At the HSE06 level, Be on Si's site next to Sc on Si's site in 4H-SiC (P63mc) (4H polytype, charge -2, spin 1/2, on the hexagonal site of Si and the quasi-cubic site of Si, about Cs symmetry, nucleus: C with 2 Si at 1.83 Å, 1 Be at 1.88 Å and 1 Sc at 2.11 Å, with the most spin) shows a ¹³C Fermi contact term a of 72.5 MHz, a dipolar ¹³C hyperfine coupling constant T (A∥ = a_iso + 2T) of 56.7 MHz, a spin-up minus spin-down electron count in the atom's Voronoi cell of 0.607 electrons, a PAW-sphere s spin population of the atom of 0.021 electrons and a p-projected spin magnetization within the atom's PAW sphere of 0.322 electrons.
According to DD-PBE0 on HSE06 geometries, Ge on C's site next to interstitial C in C (Fd-3m) (charge -1, spin 1/2, about Cs symmetry, nucleus: C with 3 C at 1.33 to 1.40 Å, part of the defect and with the most spin) has a ¹³C Fermi contact term a of 70.9 MHz, a dipolar ¹³C hyperfine coupling constant T (A∥ = a_iso + 2T) of 77.5 MHz and a spin-up minus spin-down electron count in the atom's Voronoi cell of 0.648 electrons.